{"formula": "Li4Zr4O3", "sg": "R-3m, No. 166", "case": "(0001) surface plane", "xc": "DFT (r2SCAN)", "surface energy σ [J/m^2]": 0.51}